DFT results

| Compound | Space group | Functional | Result |
|---|---|---|---|
| B1 Mn1 Ti1 | P-62m, hexagonal | r²SCAN | interband ε2 (3 eV) 20; interband ε2 (5 eV) 10 |
| P2 Pd8 Si1 | C2/m, monoclinic | r²SCAN | interband ε2 (0.5 eV) 44; interband ε2 (0.75 eV) 26; interband ε2 (1 eV) 24; interband ε2 (1.25 eV) 29; interband ε2 (1.5 eV) 25; interband ε2 (2 eV) 19 |
| CaYAuSe3 | P21/m | r²SCAN | interband ε2 (0.5 eV) 1.2; interband ε2 (0.75 eV) 0.66; interband ε2 (1 eV) 0.65; interband ε2 (1.25 eV) 2.3; interband ε2 (1.5 eV) 2.5; interband ε2 (2 eV) 2.2 |
| Ge2 La3 Pd4 Si2 | Immm, orthorhombic | r²SCAN | interband ε2 (3 eV) 10; interband ε2 (5 eV) 7.7 |
| B1 In2 Ir2 | Immm, orthorhombic | r²SCAN | interband ε2 (3 eV) 8.3; interband ε2 (5 eV) 11 |
| Mg6Zn5Ga | Cmmm | r²SCAN | interband ε2 (3 eV) 9.6; interband ε2 (5 eV) 1.4 |
| ScMg4Ga5 | P4/mmm | r²SCAN | interband ε2 (0.5 eV) 146; interband ε2 (0.75 eV) 98; interband ε2 (1 eV) 62; interband ε2 (1.25 eV) 37; interband ε2 (1.5 eV) 24; interband ε2 (2 eV) 16 |
| HfPtAl5 | P4/mmm | r²SCAN | interband ε2 (3 eV) 14; interband ε2 (5 eV) 9.8 |
| Ca1 Rh5 Y4 | P4/mmm, tetragonal | r²SCAN | interband ε2 (0.5 eV) 61; interband ε2 (0.75 eV) 38; interband ε2 (1 eV) 31; interband ε2 (1.25 eV) 19; interband ε2 (1.5 eV) 14; interband ε2 (2 eV) 8.4 |
| Cu5Au5Al2 | C2/m | r²SCAN | interband ε2 (0.5 eV) 135; interband ε2 (0.75 eV) 51; interband ε2 (1 eV) 23; interband ε2 (1.25 eV) 12; interband ε2 (1.5 eV) 7.1; interband ε2 (2 eV) 5.2 |
| Sc4Mg | I4/mmm | r²SCAN | interband ε2 (3 eV) 8.1; interband ε2 (5 eV) 3.1 |
| Ca1 Cu3 Pt2 | P6/mmm, hexagonal | r²SCAN | interband ε2 (3 eV) 9.4; interband ε2 (5 eV) 5.2 |
| Nb1 Si4 Ta1 | C2/m, monoclinic | r²SCAN | interband ε2 (0.5 eV) 7.0; interband ε2 (0.75 eV) 14; interband ε2 (1 eV) 17; interband ε2 (1.25 eV) 20; interband ε2 (1.5 eV) 19; interband ε2 (2 eV) 21 |
| Ni7 Ti3 | C2/m, monoclinic | r²SCAN | interband ε2 (3 eV) 25; interband ε2 (5 eV) 7.8 |
| Bi12 Ru4 Sr1 | Im-3, cubic | r2SCAN+rVV10 | interband ε2 (0.5 eV) 24; interband ε2 (0.75 eV) 14; interband ε2 (1 eV) 19; interband ε2 (1.25 eV) 20; interband ε2 (1.5 eV) 32; interband ε2 (2 eV) 35 |
| Cr1 Fe2 Zn1 | Cmmm, orthorhombic | r²SCAN | interband ε2 (0.5 eV) 74; interband ε2 (0.75 eV) 55; interband ε2 (1 eV) 40; interband ε2 (1.25 eV) 34; interband ε2 (1.5 eV) 25; interband ε2 (2 eV) 24 |
| Al2 Fe1 Pt1 | P4/mmm, tetragonal | r²SCAN | interband ε2 (3 eV) 13; interband ε2 (5 eV) 7.3 |
| Pd3 S8 | R-3, rhombohedral | r²SCAN | interband ε2 (0.5 eV) 57; interband ε2 (0.75 eV) 31; interband ε2 (1 eV) 22; interband ε2 (1.25 eV) 22; interband ε2 (1.5 eV) 12; interband ε2 (2 eV) 4.9 |
| Ga4 Pt2 Sr3 | C2/m, monoclinic | r²SCAN | interband ε2 (3 eV) 8.4; interband ε2 (5 eV) 4.6 |
| Ca2RhAu | P4/mmm | r²SCAN | interband ε2 (3 eV) 5.4; interband ε2 (5 eV) 5.4 |
| C2 Sc1 V1 | P6₃/mmc, hexagonal | r²SCAN | interband ε2 (3 eV) 9.1; interband ε2 (5 eV) 8.1 |
| As8 Cu1 Pt3 | R-3, rhombohedral | r²SCAN | interband ε2 (0.5 eV) 14; interband ε2 (0.75 eV) 20; interband ε2 (1 eV) 15; interband ε2 (1.25 eV) 16; interband ε2 (1.5 eV) 20; interband ε2 (2 eV) 24 |
| Ca1 Cu2 La2 | P4/mbm, tetragonal | r²SCAN | interband ε2 (3 eV) 6.6; interband ε2 (5 eV) 5.4 |
| HfPd6Au2 | P42/mnm | r²SCAN | interband ε2 (0.5 eV) 51; interband ε2 (0.75 eV) 28; interband ε2 (1 eV) 25; interband ε2 (1.25 eV) 23; interband ε2 (1.5 eV) 24; interband ε2 (2 eV) 21 |
| Au5 Ca2 Zn12 | R-3m, rhombohedral | r²SCAN | interband ε2 (3 eV) 8.0; interband ε2 (5 eV) 5.1 |
| Ir1 Ni1 Ti1 Zn1 | F-43m, cubic | r²SCAN | interband ε2 (3 eV) 22; interband ε2 (5 eV) 9.4 |
| Mg3 Sc1 Zr2 | C2/m, monoclinic | r²SCAN | interband ε2 (3 eV) 13; interband ε2 (5 eV) 4.9 |
| La2Ag2GeSi | P-6m2 | r²SCAN | interband ε2 (3 eV) 11; interband ε2 (5 eV) 8.2 |
| Rh12 Ti3 V1 | P4/mmm, tetragonal | r²SCAN | interband ε2 (0.5 eV) 37; interband ε2 (0.75 eV) 38; interband ε2 (1 eV) 58; interband ε2 (1.25 eV) 49; interband ε2 (1.5 eV) 59; interband ε2 (2 eV) 50 |
| Ca1 Pd3 Zn2 | P6/mmm, hexagonal | r²SCAN | interband ε2 (3 eV) 6.5; interband ε2 (5 eV) 4.4 |
| Nb6 Ta1 W1 | Amm2, orthorhombic | r²SCAN | interband ε2 (3 eV) 20; interband ε2 (5 eV) 24 |
| C2 Mg1 Sn1 Ti4 | P-6m2, hexagonal | r²SCAN | interband ε2 (0.5 eV) 61; interband ε2 (0.75 eV) 43; interband ε2 (1 eV) 33; interband ε2 (1.25 eV) 22; interband ε2 (1.5 eV) 18; interband ε2 (2 eV) 16 |